DFT results

| compound | space group | case | method | remark | me* [m_0] | expt. |
|---|---|---|---|---|---|---|
| BeLa2Sb2Te | P-6m2 | at 3 GPa | PBE | - | 0.49 | - |
| berlinite AlPO4 | P3221 | - | RPBE | - | 0.52 | - |
| VNb2TaO10 | P-4, tetragonal | - | PBE | doubtful | 1.03 | - |
| Zr2SnO6 | C2, monoclinic | - | LDA | - | 0.87 | - |
| Al2GaSc2Sb5 | Cc, monoclinic | - | PBEsol | - | 0.70 | - |
| ordered PbZr0.5Ti0.5O3 | I4mm, tetragonal | - | WC | doubtful | 0.79 | - |
| InAl5Sb6 | P31m, trigonal | - | PBEsol | - | 0.15 | - |
| TiO2-II | - | - | LDA | doubtful | 1.93 | TiO2 (anatase, I41/amd): electron mass = 1 m_e (approximate) |
| TiGeC2 | P3m1 | - | PBE | - | 0.67 | - |
| Li2BaS2 | P-3m1, trigonal | - | PBE+D3(BJ) | doubtful | 0.69 | - |
| ordered Na0.5Li0.5BiO3 | R3, rhombohedral | on the lattice of NaLiNb2O6 | PBEsol | - | 0.45 | - |
| CaBa2TeO6 | Fm-3m, cubic | at 3 GPa | r2SCAN+SOC | - | 0.49 | - |
| AlGaN2 | P3m1 | - | PBEsol+SOC | - | 0.23 | - |
| Li2PdBr4 | P4/mmm | - | PBEsol | - | 0.55 | - |
| YSc4GaN6 | Cm | - | AM05 | - | 0.24 | - |
| Sn2Mg2GeO8 | C2/m, monoclinic | - | TPSS | - | 0.29 | - |
| chalcopyrite BeSiN2 | I-42d, tetragonal | - | PBE | - | 0.36 | - |
| ScTaO4 | P-4m2 | - | PBEsol | doubtful | 0.65 | - |
| CdF2 | - | nanosheet | rSCAN | - | 0.54 | - |
| WO3 | Pbca | +2% uniaxial strain along [001], other dimensions held | PBE | - | 0.37 | unstrained WO3 (P21/c): electron mass = 0.9 m_e (298 K, approximate value) |
| ordered Hf0.75Zr0.25O2 | Pmm2, orthorhombic | +1.6% biaxial strain in the (100) plane, other dimensions held | PBE | - | 1.06 | - |
| ordered Mg0.25Cd0.75S0.5Se0.5 | Amm2, orthorhombic | +2.4% biaxial strain in the (010) plane | r2SCAN | - | 0.15 | - |
| TlLiCl3 | Fm-3m, cubic | - | PBE | - | 0.27 | - |
| In2GaBN4 | Pm, monoclinic | - | PBE | - | 0.10 | - |